Simulation summary

aqueous conversion of [Ti(H3SiO4)(OH)5]²⁻ (octahedral, singlet, ligand bound by 1 O, protonated at O ×3) to [TiO(H2SiO4)(OH)2]²⁻ (tetrahedral, singlet, ligand bound by 1 O, protonated at O ×2), balanced by liquid water; ligand, in any protonation state: silicate by r2SCAN-D4/SMD//B3LYP-D4 with no outer waters (remark: not checked against measurements) => standard Gibbs energy change at 25 °C 0.4 kJ/mol
the aqueous conversion of [Ga(NH3)3(OH)(H2O)2]²⁺ (octahedral, singlet) to [Ga(NH3)3(OH)(H2O)]²⁺ (trigonal bipyramidal, singlet), balanced by liquid water by r2SCAN-D4/SMD//B3LYP-D4 with no outer waters (remark: not checked against measurements) => standard Gibbs energy change at 25 °C 1.9 kJ/mol
aqueous conversion of [Sb(SO4)(OH)(H2O)2] (seesaw, singlet, ligand bound by 1 sulfuryl O) to [Sb(SO4)(OH)(H2O)] (seesaw, singlet, ligand bound by 2 sulfuryl O), balanced by liquid water; ligand, in any protonation state: sulfate by PBE0-D3(BJ)/SMD//B3LYP-D4 with no outer waters (remark: not checked against measurements) => standard Gibbs energy change at 25 °C -1.8 kJ/mol
aqueous conversion of [Ge(H2SiO4)(OH)4]²⁻ (trigonal bipyramidal, singlet, ligand bound by 1 O, protonated at O ×2) to [Ge(H3SiO4)(OH)5]²⁻ (octahedral, singlet, ligand bound by 1 O, protonated at O ×3), balanced by liquid water; ligand, in any protonation state: silicate by r2SCAN-D4/SMD//B3LYP-D4 with no outer waters (remark: not checked against measurements) => standard Gibbs energy change at 25 °C -0.4 kJ/mol